Sr2SiGeH12 [R-3m] | SCAN | effective mass of electrons: 0.32 m_e